Computed values

[harmonic transition-state theory on RPBE//rev-vdW-DF2] reaction MoCp2* + H* → Mo(Cp)* + CpH* on Mo(111) (remark: an adsorbate's ring lies on the surface, and has nearly left its metal; the saddle is only one stage's, and another may be higher; DFT didn't follow the whole path): log10 of the forward rate constant in s⁻¹ (200 °C, per site at unit coverages) = -2.1, log10 of the forward rate constant in s⁻¹ (300 °C, per site at unit coverages) = 0.5, log10 of the forward rate constant in s⁻¹ (400 °C, per site at unit coverages) = 2.4